A neutral antimony vacancy (V_Sb) (site 1 of 3) in Ga₇P₂As₂Sb₃ (No. 8) (42-atom supercell, referenced to the pure elements) was studied in r²SCAN (remark: doubtful), where its defect formation energy equals 2.27 eV.
Within PET-MAD-S 1.6 (machine-learned potential), a neutral tellurium antisite on the bromine site (Te_Br) in Tl₅Te₂Br (No. 140) (32-atom supercell, referenced to the pure elements) is found to have a defect formation energy of 1.48 eV.
Within optB88-vdW, a neutral oxygen vacancy (V_O) (next to 2 Mg and 2 Zn) in MgZn₂O₃ (No. 119) (30-atom supercell, referenced to the pure elements) (remark: doubtful: it includes the strain energy of another functional's geometry) is found to have a defect formation energy of 5.19 eV.
A neutral tin antisite on the niobium site (Sn_Nb) (site 1 of 2) in SnHfNb₂S₈ (No. 10) (24-atom supercell, referenced to the pure elements) was studied in PET-OMat-S (machine-learned potential) (remark: doubtful: it includes the strain energy of another functional's geometry), where its defect formation energy equals 2.06 eV.
A neutral silicon vacancy (V_Si) in Lu₂Si₂O₇ (No. 92) (44-atom supercell, referenced to the pure elements) was studied in r²SCAN, where its defect formation energy equals 13.57 eV.
Within PET-MAD-S 1.6 (machine-learned potential), a neutral Ca-on-Cd antisite in Cs2CaCd2Te4 (C2/m) (36-atom cell, from the pure elements) is found to have a defect formation energy of -1.95 eV.
Within r²SCAN, neutral interstitial carbon (Cᵢ) in Ti₃GeN (No. 63) (30-atom supercell, referenced to the pure elements) is found to have a defect formation energy of 1.65 eV.
Within r2SCAN+SOC, a neutral gold antisite on the zinc site (Au_Zn) (site 3 of 4) in Mg₃AuZn₈ (No. 8) (36-atom supercell, referenced to the pure elements) (remark: doubtful: it includes the strain energy of another functional's geometry) is found to have a defect formation energy of -0.85 eV.
Within AM05, a neutral tellurium vacancy (V_Te) in LaTeO₄F (No. 12) (28-atom supercell, referenced to the pure elements) (remark: doubtful: it includes the strain energy of another functional's geometry) is found to have a defect formation energy of 5.15 eV.
A neutral indium vacancy (V_In) (next to 4 P) in In₂NP (No. 25) (24-atom supercell, referenced to the pure elements) was studied in GGA-PBEsol, where its defect formation energy equals 1.78 eV.
Within rev-vdW-DF2, a neutral Cu vacancy (next to 4 Ag, 6 Cu and 2 Ti) in Ti3AgCu4 (Pmm2) (32-atom cell, from the pure elements) (remark: doubtful: it includes the strain energy of another functional's geometry) is found to have a defect formation energy of 0.98 eV.
Within r²SCAN, a neutral titanium vacancy (V_Ti) (next to 12 Fe, 3 Pt and 1 Ti) in Ti₃Fe₈Pt (No. 156) (36-atom supercell, referenced to the pure elements) (remark: doubtful) is found to have a defect formation energy of 3.55 eV.
A neutral C interstitial in Ba2LaTi2O7 (I4/mmm) (24-atom cell, from the pure elements) was studied in MACE-MPA-0 (machine-learned potential), where its defect formation energy equals 3.59 eV.
Within HSE06, neutral interstitial hydrogen (Hᵢ) in ZnGa₅O₈ (No. 119) (28-atom supercell, referenced to the pure elements) (remark: doubtful: it includes the strain energy of another functional's geometry) is found to have a defect formation energy of 0.32 eV.
Within HSE06, neutral interstitial hydrogen (Hᵢ) in LaIrGe (No. 194) (24-atom supercell, referenced to the pure elements) (remark: doubtful: it includes the strain energy of another functional's geometry) is found to have a defect formation energy of -0.36 eV.
A neutral zirconium vacancy (V_Zr) (site 2 of 3) in ordered Zr₀.₈₇₅Ti₀.₁₂₅N (No. 123) (32-atom supercell, referenced to the pure elements) was studied in OFR2 (remark: doubtful: it includes the strain energy of another functional's geometry), where its defect formation energy equals 3.37 eV.